DFT results

When AgZr₂S₄ (Fd3̄m) is calculated with r2SCAN, the lattice constant a is 10.72 Å.
When Ce substituting for Ta (site 1 of 2) in triclinic TaBiO₄ (substitution level 1/4) is calculated with PBEsol, the lattice constant a is 5.505 Å, the lattice constant b is 7.850 Å, the lattice constant c is 7.809 Å, the mean distance from the doped site to its 6 nearest neighbours is 2.218 Å and the change in volume per atom is 3.208 %.